r2SCAN meta-GGA gives monoclinic Mg<sub>4</sub>Hf<sub>2</sub>TaV<sub>2</sub>N<sub>9</sub> (C2/m) a formation energy per atom of -1.42 eV per atom.
r²SCAN+rVV10 gives GeTeS (P-4) a formation energy per atom of -0.19 eV per atom.
r2SCAN meta-GGA predicts that triclinic NaMoRe<sub>2</sub>O<sub>6</sub> (P-1) has a formation energy per atom of -1.77 eV per atom.
r²SCAN+U gives CuCoB2O5 (P21/c) a formation energy per atom of -1.92 eV per atom.
r²SCAN+rVV10 predicts that orthorhombic Cs<sub>2</sub>HgS<sub>2</sub> (Cmmm) has a formation energy per atom of -1.01 eV per atom.
r2SCAN meta-GGA predicts that orthorhombic Cr<sub>3</sub>In (Immm) has a formation energy per atom of 0.14 eV per atom.
r²SCAN+U gives orthorhombic Mg<sub>3</sub>RuO<sub>5</sub> (Cmme) a formation energy per atom of -2.38 eV per atom.
r2SCAN meta-GGA predicts that monoclinic LaSc<sub>3</sub>Si<sub>3</sub> (Cc) has a formation energy per atom of -0.78 eV per atom.